First-principles data

harmonic transition-state theory on rev-vdW-DF2 run on CH3C(C)C(CH2)(CH3)O* + O* → CH3C(C)C(CH)(CH3)O* + OH* on Ru(0001) (remark: this method missed its lab check on barriers) finished: log10 of the forward rate constant in s⁻¹ (200 °C, per site at unit coverages) = -2.7, log10 of the forward rate constant in s⁻¹ (300 °C, per site at unit coverages) = 0.0, log10 of the forward rate constant in s⁻¹ (400 °C, per site at unit coverages) = 2.0, log10 of the backward rate constant in s⁻¹ (300 °C, per site at unit coverages) = 4.7
rev-vdW-DF2 run on pristine (110) facet of Mo, ordered monolayer of the alkyne C10H18 (R-C≡CH → RCC* + ½ H2, R = octyl), coverage 4.77 molecules nm⁻², 1 per surface cell finished: number of gauche bonds in the tails = 0 per cell, mean number of bonds to the surface = 6 per molecule, mean bond length from the molecule's C to the surface's Mo = 2.22 Å
r2SCAN+rVV10 run on one Zr atom on free-standing monolayer 1T-PtSe2 with one Se vacancy in the upper face (remark: this method missed its lab check; a lower state that displaces an atom of the sheet isn't counted) finished: binding energy (at its deepest site, against the free atom, positive if bound) = 7.55 eV, energy relative to bulk Zr (at its deepest site) = -1.60 eV, energy relative to an adatom on the pristine sheet (at its deepest site) = -3.95 eV
DD-PBE0 on r2SCAN+rVV10 geometries run on anatase TiO2, (112) film at +0.5% biaxial strain, space group C2/c (remark: not checked against measurements) finished: theoretical band gap = 3.49 eV
HSE06 ΔSCF on r2SCAN+rVV10 geometries run on a-Al2O3 (7.2 OH/nm²), C atom (in C3H7Cl2Si; bonded to 2 H, C and Si) of reacted Si(nPr)Cl3 (split into C3H7Cl2Si (on O) and Cl (with no bond to the surface)), surface coverage 0.90 nm⁻² (remark: not checked against measurements; one small patch, and a learned potential made the glass; the surface is metastable, as it has a lower form; other products may be lower) finished: core-level C 1s binding-energy shift (relative to C bonded to 2 H, C and Si in gaseous Si(nPr)Cl3) = -0.97 eV
r²SCAN run on wurtzite AlN co-doped with Mg (16.7% of cation sites) and Zr (16.7% of cation sites), unstressed, one Al32Mg8Zr8N48 SQS, +P to −P along the lowest unconstrained path located, 48 f.u. switched (remark: not checked against measurements) finished: switching barrier = 57.7 meV per formula unit
HISS run on V_O near the SiO2/GaN interface on the polar faces of GaN, 0.7 Å into the amorphous SiO2 from interface 1, the Ga face, (0001), of GaN against SiO2, total charge 0, reaction: the O vacancy + H2 → 2 H on its cations (remark: one path at one site in one model; not checked against measurements) finished: energy of the initial state relative to the neutral site alone and H2 in the gas = -0.01 eV, energy of the transition state relative to the neutral site alone and H2 in the gas = 0.47 eV, energy of the final state relative to the neutral site alone and H2 in the gas = -1.47 eV
r2SCAN+rVV10 run on Au(111) with 0.9 F/nm² on the terrace, etch step *AuF2 + *F → AuF3(g) (the Au is an adatom, and takes F from the terrace), 1.16 nm^2 surface supercell finished: Au-F distance at the transition state (a bond that the reaction forms) = 2.07 Å, Au-F distance at the transition state (a bond that the reaction breaks) = 3.86 Å, lower bound on the transition state's imaginary frequency = 76 cm-1
scalar-relativistic r2SCAN run on isolated neutral Mg–Ge atom pair, lowest state found, head-on (180° c.m. scattering), c.m. energies (remark: not checked against measurements) finished: distance of closest approach (at 1000 eV) = 0.4556 Å, distance of closest approach (at 3000 eV) = 0.3018 Å
one-shot HSE06 on r2SCAN+rVV10 orbitals and geometries run on freestanding (011)-oriented ZrO2 thin film 8 cation layers thick, cut from the ferroelectric orthorhombic Pca2_1 phase, polar axis [001], no adsorbates, faces labeled by the initial (as-cut) polarization direction (remark: not checked against measurements; the film left that phase as it relaxed, and what it became depends on the search; the k-mesh can miss a band edge) finished: ionisation energy (polarization's positive face) = 6.95 eV, ionisation energy (polarization's negative face) = 6.95 eV, electron affinity (polarization's positive face) = 1.62 eV, electron affinity (polarization's negative face) = 1.62 eV, theoretical band gap (counting any surface states) = 5.33 eV
GGA-PBEsol run on (110)-oriented silicon with hydrogen surface termination outside the reaction site, band of the bend of GeH bonded to Ge and two Si (2 modes per cell) at the reacting site after the step Si2H6(g) → Si2H5* + H* (at two bonded surface atoms (bare Ge and bare Ge)), supercell cross-section 1.3 nm² (remark: not checked against measurements; the product may have lower forms; rough, from few k-points) finished: infrared intensity (per cell, summed over both in-plane directions) = 560 km/mol
scalar-relativistic ωB97M-V run on isolated neutral Be–Co atom pair, lowest-energy electronic solution found, vs. two non-interacting atoms (remark: not checked against measurements) finished: interaction energy (0.8 Å apart) = 43.35 eV, interaction energy (0.9 Å apart) = 25.84 eV, interaction energy (1 Å apart) = 16.07 eV, interaction energy (1.1 Å apart) = 9.686 eV, interaction energy (1.2 Å apart) = 5.799 eV, interaction energy (1.3 Å apart) = 3.372 eV
r2SCAN+rVV10 run on model native oxide of Mo: a-MoO3, 4.1 OH nm⁻², reaction O-H* + HfCl4 → O-HfCl3* + HCl at a full inhibitor layer of butylphosphonic acid (bound by BuPO3H2 + OH* → PC4H10O3* + H2O; 3.4 per nm²), less one molecule per cell,, simulation cell cross-section 1.46 nm² (remark: not checked against measurements; from a constrained structure, not a true saddle; one patch of a glass that a learned potential made; the reference layer relaxed to a lower form) finished: transition-state energy (relative to the separated reactants) = -0.85 eV, activation barrier (from the adsorbed state) = 0.50 eV, shift of the transition-state energy by the inhibitor (inhibited less uninhibited surface, each at its best site) = -0.17 eV
ωB97M-V/C-PCM//B3LYP-D4 run on the aqueous cleavage of the Si-Cl bond of SiH2(SiH3)-Cl (a cluster model of silicon after a halogen's etch) by water, 3 further explicit waters, in pure water, associative path (remark: this method missed its lab check; rough, as its top isn't a saddle) finished: Gibbs energy barrier at 25 °C (largest rise from the reactants or any minimum reached first) = 25.0 kJ/mol, log10 of the Eyring rate per bond in s⁻¹ (25 °C, in pure water) = 8.4
transition-state theory on r2SCAN+rVV10 (no better than guessing on published processes) run on clean Ru(0001) compared with amorphous SiO2 with an OH density of 4.1 nm⁻², initial uptake of bis(2,4-dimethylpentadienyl)ruthenium after the inhibitor aniline (100 Pa; a full layer wherever it stays), precursor supplied at 10 Pa (remark: this method missed its lab check on sticking probabilities; first steps on ideal surfaces, not a film's selectivity; one patch of a glass that a learned potential made; the slab has a lower form; this approach missed its lab check on selectivity; uptake on Ru(0001) may be too high; uptake on SiO2 is rough) finished: log10 of the uptake rate on Ru(0001) over that on SiO2 (150 °C) = 6.2, log10 of the uptake rate on Ru(0001) over that on SiO2 (250 °C) = 3.8, log10 of the uptake rate on Ru(0001) over that on SiO2 (350 °C) = 2.8
r²SCAN run on YAu2Si2 (space group I4/mmm, #139) (remark: not checked against measurements) finished: share of the projected density of states at the Fermi level (Au s orbitals) = 3 %, share of the projected density of states at the Fermi level (Au p orbitals) = 7 %, share of the projected density of states at the Fermi level (Au d orbitals) = 14 %
r2SCAN+rVV10 run on lone cobalt adatom on suspended monolayer graphene with a subnanometre one-ring pore (six C atoms removed) whose 6 edge atoms are each capped by one hydrogen atom, transition-state structure for through-plane migration across the sheet finished: distance from the sheet's mid-plane = 0.33 Å, Bader charge of Co = 0.53 e, Hirshfeld moment of Co = 1.54 μB, net spin moment = 1 μB, shortest Co-H distance = 1.74 Å, shortest Co-C distance = 1.90 Å
LAK on r2SCAN geometries run on am-In2O3, In atom (bonded to 7 O; 3.45 Å from the defect) at an O vacancy holding two H (charge +2; as one H on metal and a hydroxyl; the missing O was bonded to 4 In; nearest metals In at 2.1 Å, In at 2.5 Å, In at 2.8 Å, In at 2.9 Å and In at 3.5 Å) (remark: such values missed their lab check, which had only other elements; a learned potential made the glass) finished: quadrupole coupling C_Q of ¹¹⁵In = 102 MHz
G₀W₀@r2SCAN + r2SCAN relaxation energies run on boron carbide (B4C) (space group Cm, #8), interstitial Al (remark: a lower state may be missing; a charge may not be stable; the host's gap may be too narrow; not converged with the cell's size; not checked against measurements) finished: transition level above valence band (+2/+1) = 1.54 eV
HSE run on beta-silicon nitride, As substituting for Si, charge -2, spin 1/2, about C1 symmetry, nucleus: Si with 4 N at 1.71 to 1.77 Å, 3.11 Å from the atom with the most spin (remark: this charge is never the stable one; the isotropic part lacks core polarization) finished: isotropic ²⁹Si hyperfine coupling a = -16.2 MHz, axial ²⁹Si hyperfine coupling b (A∥ = a + 2b) = -1.04 MHz
PBEsol at r2SCAN's lattice run on rhombohedral lanthanum aluminate, N–vacancy defect pair (N_O–V_La), charge +2, C1 symmetry, local vibrational mode: the highest of 3 found about its light atoms (remark: its lab check passed, but had no case like this; the structure may be metastable in r2SCAN; further local modes may be missing) finished: harmonic wavenumber = 1161 cm-1
r²SCAN run on a-InGaZnO4 model prepared by cooling at 270 K/ps, Ga atom (bonded to 4 O; 3.58 Å from the defect) at an O vacancy (charge +2; the missing O was bonded to 1 In, 1 Ga and 1 Zn; nearest metals In at 2.6 Å, Zn at 2.7 Å, Zn at 2.8 Å, Ga at 2.9 Å and In at 3.1 Å) (remark: such values missed their lab check; a learned potential made the glass; includes a lasting rearrangement of the glass) finished: quadrupole coupling C_Q of ⁷¹Ga = 21.2 MHz, field-gradient asymmetry η = 0.15
G₀W₀@r2SCAN + r2SCAN relaxation energies run on cubic Y2O3 (space group Ia-3), C on Y's site, on the 24d site with 6 O neighbours at a mean 2.28 Å (remark: the host's gap may be too narrow; not converged with the cell's size; not checked against measurements) finished: transition level above valence band (+1/-1) = 3.83 eV
r²SCAN run on polar orthorhombic (Pca21) HfO2 with Zr on 25% of the cation sites, zero external stress, random alloy modelled by one Hf24Zr8O64 SQS (remark: not checked against measurements) finished: Hill bulk modulus = 219 GPa, Hill shear modulus = 116 GPa
transition-state theory on r2SCAN+rVV10 run on clean (110) surface of tungsten, tetrakis(dimethylamido)hafnium adsorbed on a full inhibitor layer of benzenethiol (bound by PhSH → C6H5* + S* + ½ H2; 2.0 per nm²), 1.48 nm² surface unit cell, gas-phase pressure of 10 Pa (remark: not checked against measurements; with estimated vibrations) finished: log10 of the equilibrium fractional coverage by the intact molecule, ignoring reactions (250 °C) = -6.4
r²SCAN run on amorphous indium gallium oxide with an atomic In:Ga ratio of 3:1, Ga atom (neighbours O at 1.82, 1.84 and 1.84 Å; nearest metal Ga at 2.90 Å; 1.74 Å from the defect) with the most spin in its sphere at an O vacancy (charge +1; the missing O was bonded to 1 In and 2 Ga; nearest metals Ga at 1.7 Å, In at 2.1 Å, Ga at 2.1 Å, Ga at 3.2 Å and In at 3.2 Å) (remark: not checked against measurements; a learned potential made the glass; this method's Ga and In couplings were 30 to 70% too small in two measured radicals; the isotropic part lacks core polarization; this form is never the stable one in HSE06) finished: isotropic ⁶⁹Ga hyperfine coupling = 1432 MHz, principal ⁶⁹Ga hyperfine value (smallest in size) = 1365 MHz, principal ⁶⁹Ga hyperfine value (middle in size) = 1366 MHz, principal ⁶⁹Ga hyperfine value (largest in size) = 1563 MHz
r²SCAN run on amorphous 3:1:1 indium-gallium-zinc oxide, In atom (bonded to 5 O; 3.55 Å from the defect) at interstitial H (charge -1; as H on metal; nearest metals Ga at 1.6 Å, Ga at 2.1 Å, Ga at 3.1 Å, In at 3.2 Å and In at 3.2 Å) (remark: such values missed their lab check, which had only other elements; a learned potential made the glass; usually not the lowest form at this charge) finished: quadrupole coupling C_Q of ¹¹⁵In = -194 MHz, field-gradient asymmetry η = 0.86
ωB97M-V//ωB97X-D3(BJ) run on S(O)H⁻ + H dissociation channel of electron attachment to an isolated S(O)H2 molecule (remark: not checked against measurements) finished: thermochemical threshold energy at 0 K = 1.15 eV
B2GP-PLYP-D3(BJ)//ωB97X-D3(BJ) run on HfClBr2⁻ + Cl dissociation channel of electron attachment to an isolated HfCl2Br2 molecule (remark: not checked against measurements) finished: thermochemical threshold energy at 0 K = 3.91 eV
r²SCAN run on amorphous indium gallium oxide with an atomic In:Ga ratio of 1:1, O atom (bonded to 1 In and 2 Ga; 3.79 Å from the defect) at an O vacancy holding one H (charge -1; as H on metal; the missing O was bonded to 1 In and 2 Ga; nearest metals Ga at 1.9 Å, Ga at 2.0 Å, In at 2.2 Å, In at 3.1 Å and Ga at 3.2 Å) (remark: such values missed their lab check; a learned potential made the glass; it may ionize in a larger cell; metals trap two of the electrons, and in HSE06 such forms are almost never as stable as charge +1) finished: quadrupole coupling C_Q of ¹⁷O = 4.74 MHz, field-gradient asymmetry η = 0.78
PBEsol on r2SCAN geometries run on TiAlN2 (space group I41/amd), Pt migration by the interstitial mechanism, an ordered alloy (remark: not checked against measurements) finished: migration barrier (along [100]) = 2.00 eV, migration barrier (in all three dimensions) = 2.26 eV, solution energy at the highest saddle (against bulk Pt) = 11.41 eV
r2SCAN-D4/SMD//B3LYP-D4 run on aqueous cleavage of the Si-H bond of SiH(SiH3)2-H (a cluster model of silicon) by HO2⁻ (keeping its O-O bond), explicit solvation by 3 further H2O, 1 mol dm⁻³ etchant, by an associative mechanism (remark: this method missed its lab check) finished: Gibbs energy of the reactant complex relative to the separated reactants (25 °C) = 23.3 kJ/mol, Gibbs energy of the first transition state relative to the separated reactants (Si-O forms, 25 °C) = 29.4 kJ/mol, Gibbs energy of the intermediate relative to the separated reactants (adduct, 25 °C) = 21.1 kJ/mol, Gibbs energy of the second transition state relative to the separated reactants (Si-H breaks and H transfer, 25 °C) = 55.4 kJ/mol, Gibbs energy of the product complex relative to the separated reactants (25 °C) = -38.2 kJ/mol